Calculated properties

ωB97M-V/SMD//B3LYP-D4 with no outer waters predicts that Ni(C3H2O4)(OH)(H2O)3⁻ (aq) (octahedral, triplet, ligand bound by 2 carboxyl O; ligand, in any protonation state: malonate) has a minimum Wiberg bond order between Ni and a carboxyl O of the ligand of 0.19, a highest Wiberg bond index for coordination of the ligand's carboxyl oxygen to nickel of 0.20, a Ni-OH bond order (Wiberg) of 0.24, a minimum Ni–water Wiberg bond order of 0.12 and a WBI_max(Ni–OH₂) of 0.14. ωB97M-V/SMD//B3LYP-D4 with no outer waters gives aqueous [Ni(C2H3O2)2(H2O)3] (distorted octahedral, triplet, ligand bound by 3 carboxyl O; ligand, in any protonation state: acetate) a minimum Wiberg bond order between Ni and a carboxyl O of the ligand of 0.16, a highest Wiberg bond index for coordination of the ligand's carboxyl oxygen to nickel of 0.21, a minimum Ni–water Wiberg bond order of 0.15 and a WBI_max(Ni–OH₂) of 0.17.